Relaxed structures from a DFT study of Cu substituting for Co at the coincidence interface of B20 CoSi(001) with O-terminated α-quartz SiO2(0001)

They can include metastable forms and reference structures, such as a clean host or a free molecule. Learned potentials proposed many of the starting structures, and made any amorphous part.

A periodic cell (Co80CuO84Si116, net moment 23 μB), relaxed in r2SCAN with the first 53 atoms held:
281
Lattice="8.7644 0 0 -4.3822 17.5288 0 0.4487 0.4788 22.386" pbc="T T T"
Si 4.961 2.106 0.055
Si 5.24 7.024 0.192
Co 1.742 8.999 0.379
Si 0.798 11.449 0.407
Si 0.875 2.585 0.453
Si -3.545 15.672 0.505
Si 0.904 15.664 0.513
Co 1.72 0.313 0.612
Co 6.08 4.742 0.554
Co 1.71 4.808 0.555
Si 0.775 6.864 0.585
Co 6.117 9.206 0.722
Co 1.696 13.531 0.729
Co 6.09 0.322 0.773
Co -2.66 13.545 0.801
Si -0.496 4.602 1.247
Si 8.269 0.207 1.279
Si -0.508 8.976 1.32
Si 3.877 13.313 1.329
Si 3.868 0.141 1.441
Co 3.057 2.437 1.383
Si 3.843 4.599 1.356
Co -1.408 6.84 1.446
Co 3.075 6.915 1.446
Si 3.875 9.056 1.356
Co -1.292 11.284 1.366
Si -0.504 13.457 1.439
Co 7.423 2.461 1.516
Co 2.893 11.208 1.535
Co -1.381 15.606 1.588
Co 3.031 15.618 1.562
Si 5.923 9.866 20.24
Si 1.779 1.91 20.289
Si 1.935 6.838 20.293
Si 1.665 12.05 20.29
Si -2.712 14.77 20.303
Si 1.408 17.558 20.334
Si 5.902 5.007 20.362
O 5.599 11.293 20.96
O 2.257 5.487 21.055
O 2.32 0.68 21.152
O 5.605 1.396 21.216
O 0.958 2.953 21.24
O -2.026 13.551 21.185
O 5.63 6.295 21.336
O 5.339 15.816 21.296
O 1.158 16.252 21.252
O 1.503 8 21.426
O 6.083 8.739 21.401
O 1.635 10.843 21.438
O 1.351 13.187 21.415
O 6.093 3.86 21.544
Si -2.283 12.115 22.076
Co 0.807 1.556 2.704
Si 1.701 3.795 2.693
Si 6.033 3.772 2.681
Co 0.809 5.922 2.733
Co 5.173 5.917 2.708
Si 1.689 8.171 2.705
Si 6.03 8.152 2.743
Co 0.774 10.275 2.668
Co 5.182 1.573 2.758
Co 5.178 10.337 2.788
Si -2.736 12.515 2.775
Si 1.657 12.56 2.795
Co 5.143 14.704 2.805
Si -2.727 16.945 2.79
Si 1.683 16.932 2.807
Co 0.787 14.71 2.854
Si -1.332 5.96 3.533
Si -1.363 10.347 3.532
Si 3.034 1.589 3.561
Si 7.429 1.593 3.58
Co -0.421 3.71 3.643
Co 3.934 3.713 3.617
Si 3.046 5.969 3.552
Co -0.43 8.106 3.63
Co 3.93 8.103 3.64
Si 3.038 10.341 3.582
Si -1.364 14.734 3.647
Si 3.031 14.737 3.632
Co -0.447 12.467 3.675
Co 3.905 12.484 3.713
Co -0.437 16.88 3.708
Co 3.924 16.886 3.72
Co 6.136 4.635 4.849
Co 1.706 0.285 4.944
Co 6.119 0.287 4.947
Co 1.734 4.629 4.881
Si 5.248 6.769 4.929
Co 1.728 9.039 4.889
Co 6.1 9.019 4.896
Co -2.678 13.417 4.944
Si 0.853 2.397 4.984
Si 5.24 2.423 4.968
Si 0.861 6.764 4.959
Si 0.838 11.152 4.979
Si 5.245 11.167 4.986
Co 1.733 13.407 4.969
Si -3.554 15.562 5.035
Si 0.839 15.565 5.053
Si 3.84 0.212 5.841
Co 3.002 2.426 5.821
Co 7.358 2.479 5.829
Si -0.502 4.599 5.774
Si 3.875 4.587 5.752
Co -1.376 6.814 5.781
Co 3.006 6.818 5.807
Si -0.53 8.971 5.761
Si 3.863 8.952 5.779
Co -1.384 11.21 5.841
Si -0.519 13.358 5.807
Si 3.865 13.372 5.842
Si 8.211 0.246 5.885
Co 2.946 11.236 5.864
Co -1.414 15.638 5.86
Co 2.952 15.648 5.892
Co 5.196 1.521 7.082
Si 1.696 3.756 7.122
Co 0.831 5.886 7.106
Co 5.24 5.899 7.057
Si 6.079 8.154 7.098
Co 0.836 10.222 7.08
Co 5.143 10.282 7.099
Co 0.759 1.563 7.158
Si 6.115 3.792 7.228
Si 1.709 8.098 7.167
Si -2.737 12.523 7.183
Co 0.813 14.674 7.17
Co 5.122 14.721 7.203
Si -2.769 16.924 7.245
Si 1.653 12.47 7.398
Si 1.662 16.962 7.364
Si -1.404 14.638 7.827
Co 3.958 3.714 7.915
Si 3.134 1.562 7.99
Si 3.107 5.919 7.951
Si 7.411 5.951 7.974
Co -0.426 8.093 7.957
Co 3.919 8.068 8.047
Si 3.009 10.284 7.961
Si -1.24 10.398 8.012
Co 3.917 12.457 8.008
Co -0.541 12.563 8.02
Si 2.95 14.674 7.967
Si 7.348 1.676 8.13
Co -0.429 3.77 8.08
Co -0.479 16.786 8.229
Co 3.836 16.996 8.185
Si 5.381 6.815 9.242
Co 6.164 9.061 9.168
Co 1.76 0.365 9.259
Co 1.793 4.63 9.286
Co -2.733 13.366 9.345
Si 1.072 2.47 9.357
Si 0.891 6.791 9.444
Co 1.775 8.917 9.377
Co 0.687 11.123 9.506
Si 5.245 11.106 9.459
Co 1.691 15.913 9.498
Co 5.67 0.793 9.598
Co 6.311 3.322 9.6
Co 1.967 13.338 9.609
Si -2.591 15.696 9.657
Co -0.286 14.483 9.772
Co 4.062 15.033 9.837
Si 4.174 4.542 9.921
Si -0.488 9.128 10.018
Co 2.987 11.052 10.021
Co 3.255 2.454 10.108
Si -0.562 4.767 10.115
Co -1.274 6.981 10.092
Co 3.082 6.631 10.24
Si 4.056 9.023 10.159
Si 3.22 17.289 10.35
Si -1.052 12.309 10.385
Si -0.722 17.601 10.444
Si 4.083 12.89 10.614
Cu 5.955 5.331 11.028
Si 1.633 14.678 11.339
Si 5.717 2.159 11.367
Si 1.946 5.051 11.423
Si 1.662 10.037 11.466
O 4.079 8.045 11.582
O 3.905 17.708 11.781
O 0.243 4.905 11.88
O -1.316 12.045 11.999
O -1.044 17.056 11.987
O 4.231 2.491 12.095
O 7.047 6.632 12.067
O 0.168 14.799 12.122
O 4.384 12.839 12.239
O 0.204 9.96 12.275
O 2.62 14.752 12.644
O 6.684 2.016 12.693
O 2.562 4.408 12.785
O 2.534 9.678 12.826
Si -0.629 5.885 12.968
Si 7.935 1.062 13.104
Si 3.656 8.56 13.089
Si -0.556 11.134 13.1
Si -0.451 15.989 13.055
Si 3.686 3.39 13.348
Si 3.684 13.762 13.357
O 0.44 1.943 13.592
O 0.483 6.842 13.632
O 4.91 9.222 13.819
O 0.491 12.065 13.9
O 0.643 16.793 13.917
O 4.878 4.25 13.996
O 3.043 7.356 13.982
O 7.461 4.928 14.073
O -1.519 10.37 14.118
O 4.767 14.704 14.051
O -1.479 15.272 14.06
O 3.109 17.624 14.318
O 2.975 2.377 14.368
O 2.975 12.813 14.443
Si 1.642 7.043 14.749
Si 1.469 2.016 14.853
Si 6.165 4.517 14.948
Si 6.057 9.61 14.873
Si -2.67 14.64 14.945
Si 1.763 17.091 15.038
Si 1.601 12.25 15.059
O 1.484 0.56 15.521
O -2.399 13.119 15.451
O 1.8 5.689 15.598
O 6.578 8.247 15.57
O 6.517 3.16 15.727
O 1.234 8.275 15.705
O 1.933 10.832 15.738
O 2.112 15.724 15.816
O 1.05 3.16 15.911
O 5.816 5.726 15.96
O 5.506 10.64 15.99
O 5.599 0.699 16.054
O 1.049 13.312 16.15
O -2.933 15.53 16.253
Si 1.482 9.574 16.631
Si 5.881 12.087 16.614
Si 1.421 4.538 16.673
Si 6.096 7.154 16.664
Si 5.981 2.082 16.811
Si -3.006 17.057 16.752
Si 1.494 14.686 16.892
O 4.716 7.657 17.333
O 4.532 12.605 17.331
O 0.106 9.956 17.384
O 4.683 2.691 17.537
O 0.093 4.941 17.494
O 0.184 15.349 17.549
O 4.352 17.233 17.527
O 2.703 4.403 17.642
O 2.649 9.277 17.695
O -1.671 11.917 17.681
O -1.705 17.287 17.671
O 7.255 7.013 17.779
O 7.176 1.835 17.86
O 2.634 14.352 17.989
Si 3.824 8.452 18.418
Si -0.623 10.939 18.434
Si 3.778 3.587 18.531
Si 3.787 13.366 18.544
Si -0.664 16.366 18.487
Si 8.164 0.787 18.596
Si -0.532 5.98 18.56
O 0.695 1.553 19.135
O 0.349 17.444 19.13
O 4.746 9.518 19.215
O 0.472 11.839 19.22
O 4.754 4.64 19.311
O 0.661 6.782 19.27
O 4.909 14.189 19.336
O 3.201 7.408 19.459
O -1.426 10.004 19.481
O 3.054 12.275 19.51
O -1.495 15.431 19.498
O 3.037 2.649 19.581
O 7.32 5.172 19.628
O 2.917 17.566 19.738

A periodic cell (Co80CuO84Si116, net moment 23 μB), relaxed in r2SCAN with the first 53 atoms held:
281
Lattice="8.7644 0 0 -4.3822 17.5288 0 0.4487 0.4788 22.386" pbc="T T T"
Si 4.961 2.106 0.055
Si 5.24 7.024 0.192
Co 1.742 8.999 0.379
Si 0.798 11.449 0.407
Si 0.875 2.585 0.453
Si -3.545 15.672 0.505
Si 0.904 15.664 0.513
Co 1.72 0.313 0.612
Co 6.08 4.742 0.554
Co 1.71 4.808 0.555
Si 0.775 6.864 0.585
Co 6.117 9.206 0.722
Co 1.696 13.531 0.729
Co 6.09 0.322 0.773
Co -2.66 13.545 0.801
Si -0.496 4.602 1.247
Si 8.269 0.207 1.279
Si -0.508 8.976 1.32
Si 3.877 13.313 1.329
Si 3.868 0.141 1.441
Co 3.057 2.437 1.383
Si 3.843 4.599 1.356
Co -1.408 6.84 1.446
Co 3.075 6.915 1.446
Si 3.875 9.056 1.356
Co -1.292 11.284 1.366
Si -0.504 13.457 1.439
Co 7.423 2.461 1.516
Co 2.893 11.208 1.535
Co -1.381 15.606 1.588
Co 3.031 15.618 1.562
Si 5.923 9.866 20.24
Si 1.779 1.91 20.289
Si 1.935 6.838 20.293
Si 1.665 12.05 20.29
Si -2.712 14.77 20.303
Si 1.408 17.558 20.334
Si 5.902 5.007 20.362
O 5.599 11.293 20.96
O 2.257 5.487 21.055
O 2.32 0.68 21.152
O 5.605 1.396 21.216
O 0.958 2.953 21.24
O -2.026 13.551 21.185
O 5.63 6.295 21.336
O 5.339 15.816 21.296
O 1.158 16.252 21.252
O 1.503 8 21.426
O 6.083 8.739 21.401
O 1.635 10.843 21.438
O 1.351 13.187 21.415
O 6.093 3.86 21.544
Si -2.283 12.115 22.076
Co 0.815 1.568 2.697
Co 5.18 1.574 2.748
Si 1.698 3.799 2.69
Si 6.032 3.77 2.683
Co 0.805 5.927 2.729
Co 5.169 5.914 2.715
Si 6.025 8.147 2.744
Si 1.686 8.173 2.707
Co 0.769 10.276 2.667
Co 5.175 10.332 2.793
Si -2.737 12.511 2.775
Si 1.657 12.559 2.796
Co 5.146 14.698 2.799
Si -2.722 16.947 2.781
Si 1.69 16.936 2.812
Co 0.79 14.713 2.852
Si -1.34 5.959 3.534
Si -1.368 10.347 3.536
Si 3.039 1.591 3.559
Si 7.433 1.581 3.57
Co -0.429 3.712 3.645
Co 3.931 3.713 3.619
Si 3.041 5.972 3.55
Co -0.44 8.109 3.632
Co 3.926 8.105 3.642
Si 3.033 10.342 3.585
Si -1.361 14.732 3.643
Si 3.036 14.738 3.633
Co -0.453 12.466 3.671
Co 3.909 12.48 3.709
Co -0.433 16.876 3.713
Co 3.943 16.888 3.683
Co 1.724 0.286 4.933
Co 6.116 0.292 4.949
Co 1.73 4.639 4.876
Co 6.124 4.624 4.857
Si 0.852 6.774 4.949
Si 5.231 6.765 4.941
Co 1.714 9.049 4.893
Co 6.089 9.014 4.9
Co -2.671 13.413 4.939
Si 0.867 2.4 4.963
Si 5.226 2.404 4.959
Si 0.833 11.161 4.984
Si 5.242 11.168 4.992
Co 1.726 13.395 4.957
Si -3.549 15.558 5.018
Si 0.849 15.56 5.064
Si 8.24 0.207 5.84
Co 3.016 2.423 5.845
Co 7.354 2.47 5.816
Si -0.513 4.613 5.766
Si 3.864 4.582 5.754
Co -1.396 6.824 5.78
Co 2.989 6.831 5.808
Si -0.544 8.984 5.761
Si 3.85 8.961 5.783
Co -1.389 11.215 5.845
Si -0.509 13.36 5.811
Si 3.857 13.376 5.832
Co -1.406 15.633 5.848
Si 3.838 0.208 5.856
Co 2.942 11.238 5.866
Co 2.975 15.622 5.872
Co 0.762 1.547 7.113
Co 5.192 1.503 7.092
Si 1.671 3.747 7.066
Co 0.841 5.918 7.096
Co 5.175 5.891 7.068
Si 6.04 8.135 7.119
Co 0.816 10.239 7.092
Co 5.132 10.285 7.107
Si 6.067 3.727 7.212
Si 1.69 8.121 7.171
Si -2.735 12.528 7.191
Co 0.812 14.682 7.196
Co 5.149 14.709 7.166
Si -2.731 16.93 7.237
Si 1.655 16.933 7.334
Si 1.65 12.489 7.39
Si -1.395 14.639 7.825
Si 3.029 5.947 7.948
Si 7.461 5.984 7.934
Co -0.463 8.098 7.948
Si 7.367 1.529 7.968
Co 3.907 3.735 7.979
Co -0.424 3.765 7.984
Si 2.995 10.3 7.965
Si -1.265 10.399 8.025
Co 3.912 12.47 8.002
Co -0.545 12.561 8.031
Si 2.98 14.7 7.959
Si 3.139 1.595 8.077
Co 3.889 8.075 8.075
Co 3.885 16.931 8.109
Co -0.51 16.81 8.246
Co 6.137 4.736 9.22
Co 6.124 9.061 9.18
Co 1.703 0.403 9.27
Cu 1.651 4.486 9.301
Si 5.293 6.824 9.347
Co 1.74 8.956 9.386
Co -2.729 13.391 9.355
Si 0.794 6.858 9.473
Co 0.655 11.144 9.524
Si 5.225 11.127 9.461
Co 1.754 16.012 9.473
Co 5.444 0.849 9.64
Si 0.574 2.289 9.574
Co 1.955 13.405 9.58
Si -2.549 15.721 9.644
Co -0.256 14.529 9.776
Co 7.118 2.664 9.852
Co 4.083 15.086 9.852
Si 4.043 4.73 9.964
Si -0.529 9.101 10.03
Co 2.95 11.1 10.01
Co -1.348 6.968 10.142
Si -0.613 4.713 10.238
Co 2.929 6.694 10.214
Si 4.011 9.068 10.174
Si 3.24 17.685 10.217
Co 2.948 2.511 10.253
Si -1.051 12.366 10.412
Si -0.84 17.645 10.529
Si 4.07 12.941 10.6
Si 1.667 14.779 11.323
Si 5.694 2.145 11.435
Si 1.939 5.142 11.488
Si 1.623 10.051 11.463
O 4.075 8.127 11.6
O 3.8 17.68 11.789
O 0.218 4.926 11.891
O 4.26 2.823 12
O 7.107 6.755 12.027
O -1.317 12.085 12.023
O 0.185 14.881 12.082
O -1.135 17.08 12.071
O 4.33 12.819 12.228
O 0.166 9.965 12.277
O 2.627 14.784 12.645
O 2.514 9.744 12.822
O 6.488 1.862 12.851
O 2.528 4.565 12.893
Si -0.676 5.962 12.958
Si 7.858 1.004 13.133
Si 3.643 8.631 13.103
Si -0.563 11.153 13.114
Si -0.456 16.006 13.081
Si 3.679 13.775 13.35
Si 3.652 3.504 13.37
O 0.339 1.945 13.591
O 0.492 6.822 13.667
O 4.886 9.296 13.846
O 0.506 12.068 13.902
O 0.642 16.804 13.94
O 7.388 4.978 14.029
O 3.034 7.424 13.993
O 4.805 14.692 14.007
O 4.809 4.274 14.145
O -1.527 10.408 14.143
O -1.434 15.228 14.087
O 2.916 2.348 14.206
O 3.144 17.541 14.362
O 2.97 12.859 14.464
Si 1.432 2.035 14.797
Si 1.648 7.071 14.767
Si 6.051 9.637 14.893
Si -2.664 14.638 14.945
Si 6.164 4.545 14.985
Si 1.608 12.258 15.069
Si 1.767 17.077 15.066
O 1.488 0.602 15.512
O -2.405 13.127 15.478
O 1.855 5.742 15.644
O 6.57 8.261 15.566
O 6.56 3.184 15.743
O 1.211 8.3 15.715
O 1.96 10.839 15.737
O 1.086 3.212 15.847
O 2.087 15.704 15.844
O 5.851 5.738 16.024
O 5.515 10.646 16.035
O 5.627 0.713 16.063
O 1.036 13.291 16.178
O -2.956 15.559 16.224
Si 1.476 9.596 16.636
Si 5.871 12.102 16.642
Si 1.429 4.564 16.666
Si 6.105 7.186 16.685
Si -3.015 17.084 16.731
Si 5.996 2.104 16.812
Si 1.469 14.67 16.918
O 4.716 7.685 17.338
O 4.509 12.622 17.332
O 0.095 10.003 17.368
O 4.683 2.709 17.517
O 0.084 4.963 17.467
O 4.343 17.26 17.509
O 0.155 15.339 17.557
O 2.681 4.394 17.667
O 2.629 9.287 17.715
O -1.693 11.95 17.725
O -1.714 17.292 17.66
O 7.265 7.06 17.804
O 7.17 1.859 17.886
O 2.605 14.351 18.025
Si 3.815 8.465 18.425
Si -0.633 10.959 18.442
Si 3.777 3.584 18.533
Si -0.677 16.375 18.486
Si 8.16 0.796 18.597
Si -0.535 5.991 18.553
Si 3.775 13.371 18.556
O 0.696 1.553 19.137
O 0.346 17.444 19.13
O 4.736 9.529 19.225
O 0.468 11.85 19.228
O 4.75 4.636 19.318
O 0.665 6.775 19.271
O 4.904 14.192 19.34
O 3.203 7.411 19.463
O -1.426 10.004 19.48
O 3.058 12.268 19.52
O -1.504 15.445 19.503
O 3.047 2.635 19.583
O 7.314 5.176 19.614
O 2.917 17.564 19.735

A slab (Co80CuO84Si116, net moment 15.9 μB), relaxed in r2SCAN with the first 53 atoms held:
281
Lattice="8.7644 0 0 -4.3822 17.5288 0 0 0 35.24" pbc="T T F"
Si 1.779 1.91 15.223
Si 1.935 6.838 15.227
Si 5.923 9.866 15.174
Si 1.665 12.05 15.224
Si -2.712 14.77 15.237
Si 5.79 0.029 15.268
Si 5.902 5.007 15.296
O 5.599 11.293 15.894
O 2.257 5.487 15.989
O 2.32 0.68 16.086
O -2.026 13.551 16.119
O 5.605 1.396 16.151
O 0.958 2.953 16.174
O -3.425 15.816 16.23
O 1.158 16.252 16.186
O 5.63 6.295 16.271
O 6.083 8.739 16.335
O 1.351 13.187 16.349
O 1.503 8 16.36
O 1.635 10.843 16.373
O 6.093 3.86 16.478
Si -2.283 12.115 17.011
Si 5.41 2.585 17.376
Si 5.689 7.503 17.513
Co 2.191 9.478 17.699
Si 1.246 11.928 17.727
Si 1.324 3.064 17.773
Si 1.353 16.142 17.834
Si -3.097 16.15 17.826
Co 2.169 0.791 17.932
Co 6.529 5.221 17.875
Co 2.159 5.287 17.875
Si 1.224 7.343 17.906
Co -2.199 9.685 18.043
Co 2.145 14.01 18.05
Co 6.538 0.801 18.093
Co -2.212 14.024 18.121
Si -0.047 0.686 18.599
Si -0.047 5.081 18.567
Si -0.059 9.455 18.641
Si 4.325 13.792 18.649
Co 3.506 2.916 18.703
Si 4.292 5.077 18.677
Si 4.324 9.534 18.676
Co -0.844 11.763 18.687
Si 4.316 0.619 18.761
Co 7.871 2.94 18.836
Co -0.959 7.318 18.767
Co 3.523 7.393 18.766
Si -0.055 13.936 18.759
Co 3.342 11.687 18.855
Co -0.933 16.084 18.909
Co 3.48 16.097 18.883
O 3.848 3.488 6.538
O -0.757 5.767 6.503
O 3.689 8.129 6.611
O -0.451 11.112 6.557
O -0.421 16.077 6.575
O 7.139 1.268 6.731
O 3.515 12.85 6.784
O 6.395 2.264 7.752
O 1.088 4.447 7.756
O 1.146 9.532 7.791
O 1.082 14.442 7.925
O 2.403 15.055 7.936
O 2.388 5.027 8.032
Si -0.183 5.532 7.993
Si 3.532 3.784 8.101
Si 3.53 8.8 8.071
O 2.453 10.097 8.08
Si -0.076 10.658 8.058
Si 3.465 13.758 8.114
Si -0.102 15.624 8.087
Si 7.648 1.363 8.268
O 4.851 14.473 8.534
O 0.298 1.999 8.616
O 4.864 9.47 8.678
O 0.43 6.814 8.755
O -1.315 9.95 8.805
O -1.337 14.918 8.845
O 2.893 2.534 8.914
O 4.759 4.418 8.935
O 7.416 4.908 8.925
O 0.466 11.816 9.042
O 0.447 16.806 9.045
O 3.003 7.641 9.073
O 7.36 0.178 9.311
O 2.983 12.823 9.345
Si 6.141 9.565 9.65
Si -2.716 14.599 9.604
Si 1.508 2.2 9.673
Si 6.116 4.527 9.796
Si 1.614 7.199 9.771
Si 1.657 12.227 10.037
Si 1.662 17.111 10.049
O 6.433 8.153 10.387
O -2.514 13.223 10.433
O 1.643 0.841 10.512
O 6.43 3.108 10.526
O 1.102 8.458 10.648
O 1.171 3.409 10.69
O -3.092 15.755 10.666
O 1.9 5.974 10.784
O 5.812 10.655 10.805
O 2.12 15.774 10.827
O 2.117 10.936 10.896
O 5.869 5.641 10.95
O 5.529 0.691 11.113
O 1.069 13.341 11.063
Si -2.837 12.091 11.519
Si -2.984 17.124 11.494
Si 1.472 4.676 11.627
Si 6.085 7.115 11.561
Si 1.506 9.65 11.634
Si 5.978 2.115 11.723
Si 1.544 14.668 11.845
O 4.731 7.598 12.31
O 4.551 12.431 12.309
O 0.101 4.942 12.449
O 0.128 10.051 12.371
O 4.407 17.283 12.362
O 4.73 2.751 12.513
O -1.695 17.082 12.465
O -1.657 12.01 12.643
O 0.271 15.273 12.618
O 7.235 1.896 12.723
O 2.69 4.418 12.651
O -1.486 7.054 12.67
O 2.618 9.188 12.703
O 2.719 14.291 12.894
Si 8.18 0.796 13.449
Si 3.839 8.402 13.372
Si -0.638 11.012 13.387
Si -0.65 16.326 13.415
Si 3.779 3.597 13.49
Si -0.539 6.011 13.468
Si 3.832 13.283 13.467
O 0.698 1.521 14.087
O 0.285 17.456 14.109
O 0.655 6.791 14.223
O 4.75 9.492 14.163
O 0.442 11.906 14.205
O 4.721 4.651 14.303
O 4.941 14.137 14.266
O -1.427 10.052 14.434
O 3.053 2.633 14.54
O 3.241 7.379 14.456
O 3.068 12.245 14.478
O -1.493 15.452 14.476
O 7.267 0.054 14.585
O 7.304 5.21 14.551
Co 1.253 2.028 20.028
Si 6.479 4.247 20.008
Si 2.148 4.277 20.016
Co 1.261 6.409 20.048
Co 5.622 6.396 20.031
Si 2.134 8.647 20.024
Co 1.222 10.751 19.992
Co 5.624 2.046 20.089
Si 6.483 8.628 20.068
Co 5.623 10.806 20.118
Si -2.291 12.991 20.097
Si 2.109 13.038 20.115
Co -3.17 15.183 20.124
Si -2.28 17.411 20.116
Si 2.132 17.414 20.13
Co 1.238 15.193 20.174
Si 3.481 2.075 20.886
Si 7.877 2.071 20.906
Co 4.379 4.192 20.946
Si -0.886 6.437 20.855
Si 3.491 6.445 20.87
Si -0.915 10.828 20.858
Si 3.487 10.825 20.908
Co 0.027 4.187 20.96
Co 0.007 8.587 20.962
Co 4.384 8.581 20.978
Co 0.006 12.948 20.996
Co 4.353 12.955 21.041
Si -0.916 15.205 20.973
Si 3.485 15.209 20.955
Co 4.379 17.357 21.043
Co 0.006 17.35 21.055
Co 2.186 5.114 22.215
Co 6.568 5.115 22.178
Co -2.215 9.503 22.233
Co 2.187 9.517 22.204
Co 2.18 0.753 22.256
Co 6.573 0.76 22.272
Si 1.311 2.879 22.303
Si 5.674 2.888 22.297
Si 1.312 7.247 22.258
Si 5.697 7.25 22.268
Si 1.287 11.625 22.295
Si 5.689 11.643 22.33
Co -2.224 13.883 22.266
Co 2.185 13.877 22.29
Si -3.086 16.028 22.347
Si 1.295 16.03 22.382
Co 7.805 2.952 23.149
Si -0.066 5.086 23.075
Si 4.318 5.069 23.083
Co -0.939 7.316 23.126
Co 3.447 7.307 23.124
Si -0.089 9.447 23.092
Si 4.319 9.447 23.127
Si -0.088 13.835 23.132
Si -0.074 0.701 23.178
Si 4.29 0.693 23.196
Co 3.449 2.917 23.165
Co -0.947 11.67 23.168
Co 3.419 11.7 23.197
Si 4.311 13.847 23.182
Co -0.955 16.115 23.212
Co 3.402 16.09 23.224
Co 5.614 2.023 24.425
Co 1.25 6.383 24.39
Co 5.636 6.388 24.4
Co 1.289 10.685 24.373
Co 1.259 2.018 24.465
Si 2.13 4.237 24.454
Si 6.521 4.266 24.503
Si 2.153 8.585 24.482
Si 6.522 8.617 24.518
Co 5.614 10.76 24.474
Si -2.273 13.01 24.521
Co 1.259 15.114 24.492
Co -3.157 15.184 24.473
Si 2.083 12.918 24.608
Si 2.105 17.395 24.648
Si -2.276 17.38 24.654
Si 7.881 2.115 25.299
Co 0.007 4.248 25.318
Co 4.39 4.229 25.318
Si -0.858 6.458 25.293
Si 3.526 6.462 25.293
Co 0.019 8.584 25.322
Co 4.382 8.568 25.332
Si -0.814 10.795 25.33
Co -0.109 13.007 25.306
Si -0.91 15.153 25.265
Si 3.486 2.096 25.359
Si 3.451 10.817 25.384
Co 4.403 12.908 25.377
Co 4.31 17.409 25.381
Si 3.563 15.207 25.452
Co -0.039 17.342 25.477
Co 2.173 5.173 26.501
Co 6.568 5.194 26.585
Co 2.2 9.404 26.621
Co -2.203 9.526 26.622
Co 2.276 13.781 26.626
Co 6.531 1.01 26.666
Co -2.315 13.957 26.678
Co 2.214 0.797 26.757
Co 0.973 11.417 26.776
Si 1.276 2.965 26.863
Si 5.661 3.069 26.945
Si 1.267 7.27 26.885
Si 5.656 7.306 26.868
Si 5.603 11.6 26.939
Cu 1.929 16.202 26.881
Co 0.092 14.584 27.314
Co -3.752 16.075 27.274
Co 7.879 3.063 27.446
Co -0.92 7.347 27.435
Si -1.464 16.238 27.395
Si -0.064 0.885 27.45
Si 4.417 0.977 27.52
Co 3.432 3.118 27.497
Si 4.416 5.19 27.472
Co 3.447 7.27 27.471
Si 4.333 9.438 27.544
Co 3.387 11.647 27.54
Si -0.855 12.48 27.487
Si -0.027 5.18 27.57
Si -0.054 9.441 27.563
Si 4.329 13.793 27.57
Si 1.363 12.926 28.501
Si 2.421 5.583 28.779
Si 1.802 10.507 28.816
